DFT results

crystal & system & method & remark & result \\
\hline
amorphous oxide of In and Ga in the atomic ratio 1:5 & Ga atom (bonded to 4 O; 3.47 Å from the defect) at an O vacancy (charge 0; the missing O was bonded to 3 Ga; nearest metals Ga at 1.5 Å, Ga at 1.6 Å, Ga at 2.2 Å, Ga at 3.5 Å and Ga at 3.9 Å) & LAK on r²SCAN geometries & such values missed their lab check; a learned potential made the glass; the sign means little, as η is near 1 & nuclear quadrupole coupling constant C_Q of ⁷¹Ga -19.4 MHz \\
non-crystalline In–Ga–Zn oxide with [In]:[Ga]:[Zn] = 4:2:3 & Ga atom (bonded to 4 O at 1.81 to 1.86 Å), no defects, quench #2 & r²SCAN with semicore states & such values missed their lab check; a learned potential made the glass & nuclear quadrupole coupling constant C_Q of ⁷¹Ga -15.1 MHz \\
non-crystalline In–Ga–Zn oxide with [In]:[Ga]:[Zn] = 1:3:2 & Ga atom (bonded to 4 O; 1.91 Å from the defect) at an O vacancy (charge +2; the missing O was bonded to 3 Ga; nearest metals Ga at 1.9 Å, Ga at 1.9 Å, Ga at 2.4 Å, Zn at 2.7 Å and Zn at 3.1 Å) & HSE06 on r²SCAN geometries & such values missed their lab check; a learned potential made the glass & nuclear quadrupole coupling constant C_Q of ⁷¹Ga -27.5 MHz \\
amorphous Ga-Zn oxide (Ga:Zn = 5:1) & Ga atom (bonded to 4 O; to 5 O without the defect; 2.55 Å from the defect) at interstitial H (charge -1; as H on metal; nearest metals Ga at 1.6 Å, Ga at 2.5 Å, Ga at 2.8 Å, Ga at 3.0 Å and Ga at 3.3 Å) & r²SCAN & such values missed their lab check; a learned potential made the glass; usually not the lowest form at this charge & nuclear quadrupole coupling constant C_Q of ⁷¹Ga -27.7 MHz; asymmetry parameter η of the electric field gradient tensor 0.43 \\
amorphous form of Ga$_{2}$O$_{3}$ & Ga atom (bonded to 4 O; 3.02 Å from the defect) at interstitial H (charge -1; as H on metal; nearest metals Ga at 1.5 Å, Ga at 2.9 Å, Ga at 2.9 Å, Ga at 3.0 Å and Ga at 3.0 Å) & HSE06 on r²SCAN geometries & such values missed their lab check; a learned potential made the glass; usually not the lowest form at this charge; includes a lasting rearrangement of the glass; the sign means little, as η is near 1 & nuclear quadrupole coupling constant C_Q of ⁷¹Ga 8.9 MHz \\
non-crystalline In–Ga–Zn oxide with [In]:[Ga]:[Zn] = 2:1:1 & Ga atom (bonded to 4 O; 3.70 Å from the defect) at interstitial H (charge -1; as H on metal; nearest metals Ga at 1.9 Å, In at 2.0 Å, Zn at 2.5 Å, In at 3.0 Å and In at 3.1 Å) & HSE06 on r²SCAN geometries & such values missed their lab check; a learned potential made the glass; usually not the lowest form at this charge & nuclear quadrupole coupling constant C_Q of ⁷¹Ga 16.1 MHz \\
amorphous form of InGaZnO$_{4}$ & Ga atom (bonded to 5 O at 1.89 to 2.07 Å), no defects, quench #1 & HSE06 on r²SCAN geometries & such values missed their lab check; a learned potential made the glass & nuclear quadrupole coupling constant C_Q of ⁷¹Ga -21.6 MHz \\
amorphous oxide of Ga and Zn in the atomic ratio 1:1 & Ga atom (bonded to 4 O; 3.44 Å from the defect) at an O vacancy holding one H (charge -1; as H on metal; the missing O was bonded to 2 Ga and 2 Zn; nearest metals Zn at 1.9 Å, Ga at 2.1 Å, Ga at 2.1 Å, Zn at 2.2 Å and Zn at 3.2 Å) & HSE06 on r²SCAN geometries & such values missed their lab check; a learned potential made the glass; metals trap two of the electrons, and in HSE06 such forms are almost never as stable as charge +1 & nuclear quadrupole coupling constant C_Q of ⁷¹Ga 16.7 MHz \\
non-crystalline In–Ga–Zn oxide with [In]:[Ga]:[Zn] = 1:2:1 & Ga atom (bonded to 4 O; 2.53 Å from the defect) at interstitial H (charge -1; as a hydroxyl; nearest metals Ga at 2.5 Å, Ga at 2.6 Å, Ga at 2.6 Å, In at 2.7 Å and Ga at 3.4 Å) & HSE06 on r²SCAN geometries & such values missed their lab check; a learned potential made the glass; metals trap two of the electrons, and in HSE06 such forms are almost never as stable as charge +1; includes a lasting rearrangement of the glass & nuclear quadrupole coupling constant C_Q of ⁷¹Ga -16.8 MHz \\
non-crystalline In–Ga–Zn oxide with [In]:[Ga]:[Zn] = 4:1:1 & Ga atom (bonded to 6 O; 3.25 Å from the defect) at interstitial H (charge -1; as H on metal; nearest metals In at 1.7 Å, In at 2.1 Å, In at 3.1 Å, Ga at 3.2 Å and Ga at 3.4 Å) & LAK on r²SCAN geometries & such values missed their lab check; a learned potential made the glass; usually not the lowest form at this charge; the sign means little, as η is near 1 & nuclear quadrupole coupling constant C_Q of ⁷¹Ga -11.5 MHz \\
amorphous oxide of In and Ga in the atomic ratio 1:1 & Ga atom (bonded to 5 O at 1.83 to 2.18 Å), no defects, quench #3 & HSE06 on r²SCAN geometries & such values missed their lab check; a learned potential made the glass & nuclear quadrupole coupling constant C_Q of ⁷¹Ga 16.3 MHz \\
non-crystalline In–Ga–Zn oxide with [In]:[Ga]:[Zn] = 2:1:3 & Ga atom (bonded to 4 O; to 5 O without the defect; 3.86 Å from the defect) at interstitial H (charge +1; as a hydroxyl; nearest metals Zn at 2.4 Å, Zn at 2.4 Å, In at 2.7 Å, In at 2.8 Å and In at 2.8 Å) & HSE06 on r²SCAN geometries & such values missed their lab check; a learned potential made the glass & nuclear quadrupole coupling constant C_Q of ⁷¹Ga -11.5 MHz \\